DFT results

## monazite-type PuPO₄
DFT-r2SCAN results
site moments (Pu): 4.50 μB

## Ni₂SbTe [P3̄m1]
r2SCAN+rVV10 results
mean Bader charge (Ni): -0.13 e
mean Bader charge (Sb): 0.34 e
mean Bader charge (Te): -0.07 e

## Mg2CuAu9 [P4/mmm]
DFT-r2SCAN results
mean Bader basin volume (Mg): 5.6 Å³
mean Bader basin volume (Cu): 11.7 Å³
mean Bader basin volume (Au): 20.0 Å³

## Mo₄HfSc [F4̄3m]
DFT-r2SCAN results
interband ε2 (0.5 eV): 62
interband ε2 (0.75 eV): 53
interband ε2 (1 eV): 48
interband ε2 (1.25 eV): 41
interband ε2 (1.5 eV): 43
interband ε2 (2 eV): 38